Y2ScInO6 (space group R-3) by mBJ -> mean electron effective mass 1.52 m_e
GaMg7 (space group P-6m2, no. 187) by MACE-MPA-0 (machine-learned potential) -> elastic constant C44 16.39 GPa, Poisson's ratio (Hill average) 0.299, longitudinal speed of sound in a polycrystal 5.229 km/s, transverse speed of sound in a polycrystal 2.799 km/s, elastic Debye temperature 332.6 K
CaGa8Y3 (space group R3m, no. 160) by PBEsol -> density of states within about 0.4 eV of the Fermi level 0.473 states/eV per atom
Ag2AlGaO4 (space group R-3m, no. 166) by GAM -> formation energy -1.3 eV/atom